Simulation summary

Formula & Case & Functional & Remark & Result \\
\hline
a bilayer of GaSe-type In2SeTe (Se-In-In-Te from the bottom) on GaSe-type In2SeTe (Te-In-In-Se from the bottom) in AbbA CbbC stacking & sites lettered from the bottom, anions in capitals & rev-vdW-DF2 & not checked against measurements; sensitive to the choice of valence shells & energy relative to AbbA BaaB stacking -19.13 meV per unit cell; vdW gap d$_{vdW}$ (atomic plane to atomic plane) 2.817 angstrom \\
bilayer of GaSe-type Ga2SeTe (Se-Ga-Ga-Te from the bottom) in AbbA AccA stacking & sites lettered from the bottom, anions in capitals & HSE06-D3(BJ) on r²SCAN+rVV10 geometries & not checked against measurements; sensitive to the layer spacing, which this method didn't relax & energy relative to AbbA BaaB stacking 121.61 meV per unit cell \\